Calculated properties

A Ga atom (with a share of the trapped electrons; neighbours O at 1.88, 1.88 and 1.91 Å; nearest metal In at 2.58 Å; 3.11 Å from the defect) at an O vacancy holding one H (charge -1; as H on metal; the missing O was bonded to 3 In; nearest metals In at 1.8 Å, In at 2.3 Å, In at 2.5 Å, Zn at 2.9 Å and Ga at 3.0 Å) in a-InGaZnO (In:Ga:Zn = 2:3:1) was studied in DFT (r2SCAN) (remark: a learned potential made the glass; metals trap two of the electrons, and in HSE06 such forms are almost never as stable as charge +1), where its defect-induced increase in the s-electron population of the atom's sphere equals 0.07. Within PBEsol at r2SCAN's lattice, a nearest-neighbor Zn_Al–Si_Al pair in AlN (charge +1, C1 symmetry, atom: the defect's Si, with 4 N as neighbours) is found to have a largest wavenumber from the one-atom partial Hessian (rest of the lattice frozen) of 567 cm⁻¹. Within r2SCAN+rVV10, the band of the C-H stretch of CH bonded to two C and Ru (10 modes per cell) at the reacting site after the step RuCp2 → Ru(C5H5)* + C5H5* on Ru(0001), with a quarter layer of O in hcp hollows (2×2) (1.0 nm² cell) (remark: the product may have lower forms) is found to have a mean internuclear distance r of the bonds taking part in the stretch of 1.082 Å and a k_∥ (Cartesian, interatomic, along the bond) of 33.4 eV/Å². Within r2SCAN on HSE06 geometries, a nearest-neighbor Mg_B–B_N pair in h-BN (at the measured lattice, charge 0, spin 1/2, about C1 symmetry, nucleus: N with 3 B at 1.41 to 1.46 Å, 2.67 Å from the atom with the most spin) is found to have an e²Qq/h (¹⁴N) of 0.60 MHz and a site spin magnetisation (Voronoi-cell integration) of 0.031 electrons. Y-doped polar orthorhombic HfO2 (Pca2₁) with Y on 12.5% of cation sites and charge-compensating vacancies on 3.12% of O sites ((001) film with ε_xx = ε_yy = +2% in the film plane, one quasirandom Hf28Y4O62 supercell, monodomain, index 1 for the long axis, index 3 for the polarization direction relative to fluorite) was studied in r2SCAN+rVV10 (remark: not checked against measurements), where its stiffness tensor element c44 equals 77 GPa, its stiffness tensor element c55 equals 53 GPa and its stiffness tensor element c66 equals 93 GPa. Within hybrid DFT (HSE06), a nearest-neighbor Zr_Hf–Mg_Hf pair in monoclinic HfO2 (charge -1, spin 1/2, about C1 symmetry, nucleus: O with 3 Hf at 2.03 to 2.16 Å, 2.82 Å from the atom with the most spin) (remark: this charge is never the stable one) is found to have a PAW-sphere p spin population of the atom of 0.032 electrons. Within binary-encounter-Bethe (BEB) theory on G0W0 levels//ωB97X-D3(BJ), gaseous Mg(OH) (name: hydroxomagnesium) (remark: not checked against measurements) is found to have an electron energy E_max at peak ionization cross section of 59 eV. Within rev-vdW-DF2//r2SCAN+rVV10, the ligand transfer F* + BCl3 → Cl* + BFCl2, which hands Cl to a top Li atom (originally bonded to 5 F) on LiF(100) (1.18 nm² cell) (remark: not checked against measurements) is found to have an energy of the most stable bound state found, relative to the separated reactants of -0.83 eV and a reaction energy from the deepest bound state found to the separated products of 0.65 eV. Within r2SCAN+rVV10, a shorted Ru(0001)/t-ZrO2(100) (P42/nmc)/Ru(0001) capacitor (8 cation planes thick, clamped to the polar phase's lattice, pseudocubic indices, fourfold axis in the plane along the polar phase's long axis, hcp Ru strained to fit the film, abrupt single-domain model, at the narrower of its two interfaces) (remark: not checked against measurements; the electrode is strained by up to 5.5%; the film's middle turned polar; the film reconstructed here) is found to have an area-normalised count of contacts from film oxygen to electrode ruthenium of 10.0 per nm², a minimum distance between O in the film and Ru in the electrode of 1.97 Å, a mean contact distance d(O_film–Ru_electrode) of 2.12 Å, an area-normalised count of contacts from film zirconium to electrode ruthenium of 27.5 per nm², a minimum distance between Zr in the film and Ru in the electrode of 2.87 Å and a mean contact distance d(Zr_film–Ru_electrode) of 3.36 Å. A nearest-neighbor P_Si–P_Si pair in alpha-quartz SiO2 [P3221, no. 154] (net spin moment: 0 μB for charge +2, 1 μB for charge +1) was studied in hybrid DFT (HSE06) (remark: one charge is never the lowest (negative U); the pair isn't bound at some charges), where its mass-weighted structural difference ΔQ = (Σ m_i ΔR_i²)^½ between charge states +2 and +1 equals 5.37 amu^½ Å and its max. atomic displacement, +2/+1 equals 0.62 Å. The band of the scissor of CH2 bonded to two C (one mode per cell) at the reacting site after the step N-H* + Ru(EtCp)(dmpd) → N-Ru(EtCp)* + Hdmpd (dmpd = 2,4-dimethylpentadienyl) on β-Si3N4(0001) with surface densities of 6.0 nm⁻² for NH2 and 6.0 nm⁻² for NH (in-plane cell area of 1.5 nm²) was studied in DFT-PBEsol (remark: such values missed their lab check in r2SCAN+rVV10; the product may have lower forms), where its harmonic frequency equals 1392 cm⁻¹. Within harmonic transition-state theory on r2SCAN+rVV10//rev-vdW-DF2, SiBr2Cl* dissociation to SiBrCl* and Br* on Mo/Si-terminated t-MoSi2(110) (remark: the same calculation in rev-vdW-DF2 missed its lab check on barriers) is found to have a log10 k_fwd (s⁻¹) at 200 °C of 10.6, a log10 k_fwd (s⁻¹) at 300 °C of 11.0, a log10 k_fwd (s⁻¹) at 400 °C of 11.2 and a log10 k_b (s⁻¹ per site, unit coverages) at 300 °C of 8.7.